1. amorphous InGaZnO4 quenched at 3 K/ps, Zn atom (bonded to 5 O; 2.39 Å from the defect) at interstitial H (charge +1; as a hydroxyl; nearest metals Zn at 2.4 Å, Zn at 2.5 Å, In at 2.7 Å, Ga at 2.7 Å and Zn at 2.8 Å): HSE06 on r²SCAN geometries (remark: such values missed their lab check; a learned potential made the glass; includes a lasting rearrangement of the glass) quadrupole coupling C_Q of ⁶⁷Zn -26.3 MHz
2. loss of one H atom from adsorbed COOH to the Ru(0001) surface, leaving CO2* and H*, at an oxygen precoverage of 11.8 atoms per nm², 1.02 nm² cell: RPBE//rev-vdW-DF2 activation barrier from the adsorbed reactant 1.50 eV, reverse activation barrier from the separately adsorbed products 2.23 eV
3. amorphous indium zinc oxide with an atomic In:Zn ratio of 1:3, O atom (bonded to 1 In and 3 Zn; 2.73 Å from the defect) (the lower in coupling of 2 such) at an O vacancy holding two H (charge 0; as two H on metals; the missing O was bonded to 2 In and 2 Zn; nearest metals Zn at 1.9 Å, Zn at 2.3 Å, In at 2.4 Å, In at 2.6 Å and Zn at 2.7 Å): LAK on r²SCAN geometries (remark: such values missed their lab check; a learned potential made the glass; includes a lasting rearrangement of the glass) quadrupole coupling C_Q of ¹⁷O -2.68 MHz
4. gaseous AlCl2(NiPr2), name: dichloro(diisopropylamido)aluminium: PBE0-D3(BJ)//ωB97X-D3(BJ) (remark: not checked against measurements) adiabatic ionization energy 7.64 eV, adiabatic electron affinity 0.78 eV, anion vertical detachment energy 1.95 eV
5. SiH3CH3_ads → SiH2CH3_ads + H_ads step on the Ru/Si-terminated surface of CsCl-type RuSi(110): optB88-vdW//rev-vdW-DF2 (remark: not checked against measurements) reaction energy (each species adsorbed separately) -0.01 eV
6. stack of α-In2Se3 (fourfold side up), α-In2Se3 (fourfold side down) and α-In2Se3 (fourfold side down) (bottom to top) in AcBbA BaAcB AbBcA stacking, sites lettered from the bottom, anions in capitals: DFT (LDA) (remark: not checked against measurements; rough, as the gap is nearly or fully closed) valence band maximum relative to the vacuum above -6.486 eV, conduction band minimum relative to the vacuum above -6.564 eV
7. amorphous Si3N4 with 4.3 NH2 and 4.3 NH per 100 Å² of surface, reaction RuO4 → RuO4* (in which the surface's Si-N bond parts) at a full inhibitor layer of pivalic acid (bound by tBuCOOH + NH2* → C5H9O2* + NH3; 3.4 per nm²), less one molecule per cell,, 1.16 nm² cell, gas at 10 Pa: transition-state theory on rev-vdW-DF2//r²SCAN+rVV10 (remark: not checked against measurements; from a constrained structure, not a true saddle; its edge-sharing tetrahedra may be unusually reactive; one patch of a glass that a learned potential made; the final products' energy is unknown; the slab has a lower form; with estimated vibrations) log10 of the net rate per site in s⁻¹, ignoring competing reactions (150 °C) -70.7, log10 of the net rate per site in s⁻¹, ignoring competing reactions (250 °C) -57.0, log10 of the net rate per site in s⁻¹, ignoring competing reactions (350 °C) -47.7
8. Pb vacancy at the 180° domain wall on (110) in tetragonal PbTiO3, with a and b clamped to SrTiO3, charge -2, defect at (0, 0, 0) of the non-polar parent's cell, one defect per 91 Å² of wall: r²SCAN+rVV10 (remark: not checked against measurements) barrier for the same area of wall without the defect 0.339 eV
9. H2O2/CoSi2(111) adsorption system, bare substrate with Si-Co-Si trilayer termination, coverage 0.91 per nm², intact: r²SCAN+rVV10 (remark: not checked against measurements; at best metastable, as a reacted form is lower in r2SCAN+rVV10) adsorption energy (negative if bound) -0.34 eV
10. Cl2 adsorbed at the bare (0001) face of α-Al2O3, coverage 0.73 per nm², intact: HSE06-D3//r²SCAN+rVV10 (remark: not checked against measurements; at best metastable, as a reacted form is lower in r2SCAN+rVV10) adsorption energy (negative if bound) -0.56 eV
11. a free-standing (011) film of 8 cation layers cut from monoclinic (P21/c) Hf0.5Zr0.5O2, Hf and Zr in alternate planes, 1×2 cell, bare: r²SCAN+rVV10 (remark: not checked against measurements) spacing between cation layers 1 and 2 (counted from the surface, mean of both faces) 1.269 Å, spacing between cation layers 2 and 3 (counted from the surface, mean of both faces) 2.273 Å, spacing between cation layers 3 and 4 (counted from the surface, mean of both faces) 1.484 Å, spacing between cation layers 4 and 5 (counted from the surface, mean of both faces) 2.180 Å
12. gaseous 1-C4F8, name: octafluoro-1-butene: PBE0-D3(BJ)//ωB97X-D3(BJ) (remark: this method's mean absolute error is over its lab check's limit) adiabatic electron affinity 0.41 eV
13. gaseous Fe(PF3)3: ωB97M(2)//PBE0-D3(BJ) energy of the broken-symmetry singlet relative to the triplet 61.1 kJ/mol
14. Cu(111) slab with an adatom, reaction CuCl* + PMe3(g) → CuCl(PMe3)* at the added Cu atom (originally bonded to 3 Cu), 1.37 nm² cell: rev-vdW-DF2//r²SCAN+rVV10 (remark: not checked against measurements) reaction energy of the ligand's uptake -1.69 eV
15. β-ZrF4(100) with one added ZrF4 unit, reaction Zr* + 4 F* + 3 HCl(g) → ZrFCl3(g) + 3 HF(g) at the added Zr atom (originally bonded to 6 F), 1.54 nm² cell: RPBE//r²SCAN+rVV10 (remark: r2SCAN+rVV10 missed its lab check on which materials etch) overall reaction energy per atom removed 0.52 eV
16. AlN(0001), with NH2 on three in four of the top Al atoms and NH3 on the rest, ethanol adsorbed, 1.00 nm² cell: optB88-vdW//r²SCAN+rVV10 (remark: not checked against measurements; the polar slab has an unscreened field) molecular adsorption energy (negative if bound) -0.51 eV